First-principles data

| crystal | system | theory | remark | result |
|---|---|---|---|---|
| Sc(cyclo[CCHCHCHCH])CpCl adsorbed on Al/Sc-terminated Al3Sc(111) | - | rev-vdW-DF2 | this method missed its lab check | ΔE$_{form}$ (ref. Sc(s), CH$_{4}$(g), HCl(g), H$_{2}$(g)) 5.77 eV |
| gaseous [TaCl5]2 | name: tantalum pentachloride dimer | PBE0-D3(BJ)//ωB97X-D3(BJ) | not checked against measurements | IP_vert 10.47 eV; adiabatic ionization energy (AIE) 9.65 eV; electron affinity (vertical) 2.87 eV; electron affinity E(optimized neutral) − E(optimized anion) 3.08 eV; vertical detachment energy of the anion 3.43 eV |